Calculated properties

Formula, Space group, Case, Functional, Remark, "Formation energy relative to that of Si's most stable site (extreme Ru-rich limit, where a native defect costs no energy) [eV]", "Formation energy relative to that of Si's most stable site (extreme Al-rich limit, where a native defect costs no energy) [eV]", Formation energy relative to that of Si's most stable site (chemical potentials midway between their two extremes) [eV]
Ru2Al3, I4/mmm, "Si on Al's site, the 4e Al site", GGA-PBEsol, not checked against measurements, 0.00, 0.00, 0.00